Task: estimate the B3LYP-D4/C-PCM with 12 explicit outer waters result for [TiO(C3H4O3)(OH)2]²⁻(aq) (trigonal bipyramidal, singlet, ligand bound by 1 alcohol O and 1 carboxyl O; ligand, in any protonation state: L-lactate).
Answer: mean bond length from Ti to the ligand's alcohol O 1.948 angstrom, mean titanium–carboxyl oxygen bond length 2.147 angstrom, mean Ti–O(oxido) bond length 1.697 angstrom, average titanium–hydroxide bond distance 1.927 angstrom, number of H-bonds donated by the solute to the outer waters 1 and count of accepted hydrogen bonds from outer-sphere water 8